According to DFT-HSE06, a Ru atom occupying a Hf lattice site in monoclinic hafnium dioxide (P2_1/c) (charge 0, spin 1, about C1 symmetry, nucleus: Ru with 6 O at 1.92 to 2.19 Å, part of the defect and with the most spin) (remark: transition-metal guests' couplings missed their lab check; the orbital term is left out, and may be large) has a smallest-magnitude principal value of the ¹⁰¹Ru hyperfine tensor of 39.7 MHz, a principal component of the ruthenium-101 hyperfine interaction with the second-largest magnitude of 67.3 MHz, a ¹⁰¹Ru HFC principal value A_i (largest in magnitude) of 113 MHz and a core-polarization part of the isotropic ¹⁰¹Ru hyperfine coupling of 21.9 MHz.